When H2O adsorbed on a full inhibitor layer of trimethoxy(propyl)silane (bound by Si(nPr)(OMe)3 → SiC5H13O2* + CH3O*; 1.3 per nm²) on bare C54-TiSi2(001) (1.57 nm² cell) is calculated with r2SCAN+rVV10 (remark: the slab has a lower form), the change in the cell's dipole moment on adsorption (positive if its positive end points outward) is 0.01 e Å, the change in work function on adsorption is -0.02 eV, the zero-point correction to the adsorption energy is 0.08 eV and the harmonic entropy of adsorption (250 °C, 1 bar) is -139 J/(mol K).
When RuO4 adsorbed on Cl-covered Cu(100) (θ = 0.5 ML, fourfold hollow, c(2×2)) (slab cell with a surface area of 1.01 nm²) is calculated with r2SCAN+rVV10, the change in the cell's dipole moment on adsorption (positive if its positive end points outward) is -0.27 e Å, the change in work function on adsorption is 0.48 eV, the zero-point correction to the adsorption energy is 0.00 eV and the harmonic entropy of adsorption (250 °C, 1 bar) is -130 J/(mol K).
When butanethiol adsorbed on bare NiAl(110) (0.92 nm² cell) is calculated with r2SCAN+rVV10, the change in the cell's dipole moment on adsorption (positive if its positive end points outward) is 0.53 e Å, the change in work function on adsorption is -1.03 eV, the zero-point correction to the adsorption energy is 0.03 eV and the harmonic entropy of adsorption (250 °C, 1 bar) is -182 J/(mol K).
We ran r2SCAN+rVV10 on H2 adsorbed on β-Si3N4(0001) with 6.0 OH and 6.0 NH per nm², carrying the product of Mo(cht)(CO)3 → Mo(cht)(CO)2* + CO (slab cell with a surface area of 1.50 nm²) (remark: the precursor's own reaction is doubtful; the slab has a lower form) and found that its change in the cell's dipole moment on adsorption (positive if its positive end points outward) is 0.00 e Å, its zero-point correction to the adsorption energy is 0.05 eV and its harmonic entropy of adsorption (250 °C, 1 bar) is -70 J/(mol K).
When tetrakis(dimethylamido)hafnium adsorbed on non-crystalline HfO2 with an areal fluorine density of 6.7 atoms nm⁻² (slab cell with a surface area of 1.19 nm²) is calculated with r2SCAN+rVV10 (remark: one patch of a glass that a learned potential made; the slab has a lower form), the change in the cell's dipole moment on adsorption (positive if its positive end points outward) is 0.87 e Å, the zero-point correction to the adsorption energy is 0.19 eV and the harmonic entropy of adsorption (250 °C, 1 bar) is -293 J/(mol K).
We ran r2SCAN+rVV10 on H2 adsorbed on Si(100)-(2×1), with one H on each dimer atom, carrying the product of Mo(cht)(CO)3 → Mo(cht)(CO)2* + CO (1.18 nm² cell) and found that its change in the cell's dipole moment on adsorption (positive if its positive end points outward) is -0.02 e Å, its zero-point correction to the adsorption energy is 0.04 eV and its harmonic entropy of adsorption (250 °C, 1 bar) is -61 J/(mol K).
When H2 adsorbed on hydroxylated monoclinic ZrO2(-111), with 4.5 bridging OH per nm², carrying the product of Ru(acac)2(CO)2 → Ru(acac)(CO)2* + acac* (slab cell with a surface area of 1.33 nm²) is calculated with r2SCAN+rVV10 (remark: the precursor's own reaction is doubtful), the change in the cell's dipole moment on adsorption (positive if its positive end points outward) is -0.02 e Å, the zero-point correction to the adsorption energy is 0.05 eV and the harmonic entropy of adsorption (250 °C, 1 bar) is -71 J/(mol K).
We ran r2SCAN+rVV10 on methoxo(methyl)bis(methylcyclopentadienyl)hafnium adsorbed on α-cristobalite SiO2(101) with 4.9 single silanols per nm² (1.63 nm² cell) and found that its change in the cell's dipole moment on adsorption (positive if its positive end points outward) is 0.38 e Å, its zero-point correction to the adsorption energy is 0.05 eV and its harmonic entropy of adsorption (250 °C, 1 bar) is -224 J/(mol K).
When (cyclopentadienyl)tris(dimethylamido)hafnium adsorbed on TiN(111), with a full layer of F in the places of the next N (0.93 nm² cell) is calculated with r2SCAN+rVV10, the change in the cell's dipole moment on adsorption (positive if its positive end points outward) is 0.04 e Å, the change in work function on adsorption is -0.07 eV, the zero-point correction to the adsorption energy is 0.03 eV and the harmonic entropy of adsorption (250 °C, 1 bar) is -210 J/(mol K).
We ran r2SCAN+rVV10 on MoCl5 adsorbed on Co(0001) precovered with one monolayer of H in threefold fcc hollows (slab cell with a surface area of 0.84 nm²) (remark: a structure isn't fully relaxed; the adsorbed molecule has a nearly broken bond) and found that its change in the cell's dipole moment on adsorption (positive if its positive end points outward) is -0.56 e Å, its change in work function on adsorption is 1.20 eV, its zero-point correction to the adsorption energy is -0.01 eV and its harmonic entropy of adsorption (250 °C, 1 bar) is -173 J/(mol K).
We ran r2SCAN+rVV10 on H2 adsorbed on a full inhibitor layer of bis(dimethylamino)dimethylsilane (bound by SiMe2(NMe2)2 + H* → SiC4H12N* + C2H7N; 1.9 per nm²) on disordered RuO2 layer on Ru(0001), with 3.8 OH per nm² (a model of ruthenium's native oxide) (1.57 nm² cell) (remark: one patch of a glass that a learned potential made; the reference surface relaxed to a lower form) and found that its change in the cell's dipole moment on adsorption (positive if its positive end points outward) is 0.01 e Å, its change in work function on adsorption is -0.02 eV, its zero-point correction to the adsorption energy is 0.06 eV and its harmonic entropy of adsorption (250 °C, 1 bar) is -78 J/(mol K).
We ran r2SCAN+rVV10 on bis(cyclopentadienyl)ruthenium adsorbed on 0.50 ML O/Mo(110) in the (2×1) phase (3-fold hollow sites) (slab cell with a surface area of 1.12 nm²) and found that its change in the cell's dipole moment on adsorption (positive if its positive end points outward) is 0.49 e Å, its change in work function on adsorption is -0.80 eV, its zero-point correction to the adsorption energy is 0.02 eV and its harmonic entropy of adsorption (250 °C, 1 bar) is -157 J/(mol K).
When H2 adsorbed on a full inhibitor layer of (diethylamino)trimethylsilane (bound by SiMe3(NEt2) → SiC7H18N* + ½ H2; 1.9 per nm²) on clean Ru(0001) (slab cell with a surface area of 1.57 nm²) is calculated with r2SCAN+rVV10 (remark: includes a rearrangement of the surface; the adsorbed molecule has a nearly broken bond), the change in the cell's dipole moment on adsorption (positive if its positive end points outward) is -0.22 e Å, the change in work function on adsorption is 0.26 eV, the zero-point correction to the adsorption energy is 0.11 eV and the harmonic entropy of adsorption (250 °C, 1 bar) is -112 J/(mol K).
We ran r2SCAN+rVV10 on HfI4 adsorbed on wurtzite CoO(0001) with 5.7 bridging OH per nm² (a model of cobalt's native oxide) (1.40 nm² cell) (remark: includes a rearrangement of the surface) and found that its change in the cell's dipole moment on adsorption (positive if its positive end points outward) is -1.05 e Å and its zero-point correction to the adsorption energy is -0.02 eV.
When H2 adsorbed on amorphous Ta2O5 with 4.7 OH per nm², carrying the product of O-H* + Ru(cymene)(chd) → O-Ru(cymene)(chd·H)* (1.27 nm² cell) is calculated with r2SCAN+rVV10 (remark: one patch of a glass that a learned potential made; the slab has a lower form), the change in the cell's dipole moment on adsorption (positive if its positive end points outward) is 0.01 e Å, the zero-point correction to the adsorption energy is 0.07 eV and the harmonic entropy of adsorption (250 °C, 1 bar) is -85 J/(mol K).
We ran r2SCAN+rVV10 on MoF6 adsorbed on bare NiSi(010), in the setting Pnma, whose b is the shortest axis (1.13 nm² cell) (remark: a lower, reacted state exists; the adsorbed molecule has a nearly broken bond; the slab has a lower form) and found that its change in the cell's dipole moment on adsorption (positive if its positive end points outward) is -0.62 e Å, its change in work function on adsorption is 1.01 eV, its zero-point correction to the adsorption energy is -0.01 eV and its harmonic entropy of adsorption (250 °C, 1 bar) is -149 J/(mol K).
When (tert-butyl)phosphine adsorbed on Si0.5Ge0.5(100)-(2×1), with one H on each dimer atom (1.22 nm² cell) is calculated with r2SCAN+rVV10 (remark: one random arrangement of the alloy), the change in the cell's dipole moment on adsorption (positive if its positive end points outward) is 0.24 e Å, the zero-point correction to the adsorption energy is 0.02 eV and the harmonic entropy of adsorption (250 °C, 1 bar) is -153 J/(mol K).
When RuO4 adsorbed on hydroxylated rutile SnO2(110), with 4.7 terminal OH and 4.7 bridging OH per nm² (1.29 nm² cell) is calculated with r2SCAN+rVV10 (remark: sensitive to the slab's thickness), the change in the cell's dipole moment on adsorption (positive if its positive end points outward) is -0.06 e Å, the zero-point correction to the adsorption energy is 0.02 eV and the harmonic entropy of adsorption (250 °C, 1 bar) is -139 J/(mol K).
When (cyclopentadienyl)tris(dimethylamido)hafnium adsorbed on pristine TiC(100) (slab cell with a surface area of 1.21 nm²) is calculated with r2SCAN+rVV10, the change in the cell's dipole moment on adsorption (positive if its positive end points outward) is 0.57 e Å, the change in work function on adsorption is -0.84 eV, the zero-point correction to the adsorption energy is 0.15 eV and the harmonic entropy of adsorption (250 °C, 1 bar) is -291 J/(mol K).
When MoF6 adsorbed on germanium (100) surface, 2×1 dimer reconstruction, with one hydrogen atom on each dimer atom (slab cell with a surface area of 1.28 nm²) is calculated with r2SCAN+rVV10 (remark: an electron probably moves on adsorption), the change in the cell's dipole moment on adsorption (positive if its positive end points outward) is -0.76 e Å, the zero-point correction to the adsorption energy is -0.03 eV and the harmonic entropy of adsorption (250 °C, 1 bar) is -128 J/(mol K).